Simulation summary

We ran r2SCAN on the recoil ejection of AlO from the surface of initially bare Al(110), then modified (added O: 4.4 per nm²) (kick along the outward normal to the group AlO as a whole with ligands that it shared with its neighbours, which has 1 Al-Al, 3 Al-O and 1 O-Al bonds to the surface and whose Al lies 0.94 Å below the highest atom, 0.90 nm² cell at 0 K) and found that its length of its Al-Al bond to the surface (before the kick) is 2.68 Å, its mean length of its Al-O bonds to the surface (before the kick) is 1.81 Å, its length of its O-Al bond to the surface (before the kick) is 1.71 Å, its Al-O bond length within the group (before the kick) is 1.70 Å, its total Bader charge of the group (before the kick) is 0.83 e and its Bader charge of the kicked Al (before the kick) is 2.47 e.